Simulation summary

r²SCAN+rVV10 predicts that orthorhombic PtRb$_2$ICl$_3$ (space group Amm2) has a net magnetic moment μ of 0.00 μB/atom.

optB86b-vdW gives monoclinic IrPtSe$_4$ (space group P2/m) a net magnetic moment μ of 0.00 μB/atom.

r²SCAN gives orthorhombic Pd$_5$Hf (space group Cmmm) a net magnetic moment μ of 0.00 μB/atom.

r²SCAN gives hexagonal CuSe (space group P6$_3$mc) a net magnetic moment μ of 0.00 μB/atom.

r²SCAN+rVV10 predicts that cubic Os$_2$ScSb (space group Fm-3m) has a net magnetic moment μ of 0.00 μB/atom.

r²SCAN gives orthorhombic TiGe (space group Cmcm) a net magnetic moment μ of 0.00 μB/atom.

r²SCAN+rVV10 predicts that cubic KCsF$_2$ (space group Fm-3m) has a net magnetic moment μ of 0.00 μB/atom.

r²SCAN+rVV10 predicts that rhombohedral beta-CuSCN has a net magnetic moment μ of 0.00 μB/atom.

r²SCAN gives hexagonal YLiSi (space group P-6m2) a net magnetic moment μ of 0.16 μB/atom.

r²SCAN+D4 predicts that monoclinic PSeBr (space group P2$_1$/c) has a net magnetic moment μ of 0.00 μB/atom.

r²SCAN predicts that trigonal OsMg$_2$CaH$_8$ (space group P-3m1) has a net magnetic moment μ of 0.00 μB/atom.

r²SCAN+rVV10 predicts that SrCaGe (space group Pnma) has a net magnetic moment μ of 0.00 μB/atom.

optB86b-vdW predicts that orthorhombic PdBaTe$_2$ (space group Cmcm) has a net magnetic moment μ of 0.00 μB/atom.

r²SCAN predicts that orthorhombic GeSb$_2$O$_5$ (space group Cmc2$_1$) has a net magnetic moment μ of 0.00 μB/atom.

r²SCAN+rVV10 gives triclinic Be$_2$NaRbF$_6$ (space group P1) a net magnetic moment μ of 0.00 μB/atom.

r²SCAN gives tetragonal Zn$_6$Sc$_5$La (space group P4/mmm) a net magnetic moment μ of 0.00 μB/atom.